{"formula": "MgLuAu2Zn2", "sg": "P-3m1", "xc": "PBEsol", "average volume per atom [Å3/atom]": 18}